Within hybrid DFT (HSE06), TaPtCu (P-6m2, no. 187) is found to have a compression modulus of 234 GPa.

Within PET-OMAD-S (machine-learned potential), ZrNb2Si2 (P4/mbm) is found to have a compression modulus of 157 GPa.